Calculated properties

compound, case, method, remark, isotropic part of the zinc-67 hyperfine coupling [MHz], ⁶⁷Zn anisotropic hyperfine constant b (A∥ = a + 2b) [MHz]
ZnO, "defect pair of Na replacing Zn and Na replacing Zn, charge -1, spin 1/2, about Cs symmetry, nucleus: Zn with 4 O at 1.96 to 1.98 Å, 4.81 Å from the atom with the most spin, mean of 2 alike", r2SCAN on HSE06 geometries, the isotropic part lacks core polarization, -3.07, 0.33